Simulation summary

Pd₂In intermetallic (Pnma) was studied in DFT (PBEsol) (remark: not checked against measurements), where its product ρλ of resistivity and mean free path (constant mean free path, along a) equals 23.9 ×10⁻¹⁶ Ω m², its product ρλ of resistivity and mean free path (constant mean free path, along b) equals 11.1 ×10⁻¹⁶ Ω m², its product ρλ of resistivity and mean free path (constant mean free path, along c) equals 9.85 ×10⁻¹⁶ Ω m² and its product ρλ of resistivity and mean free path (constant mean free path, averaged over directions) equals 12.8 ×10⁻¹⁶ Ω m².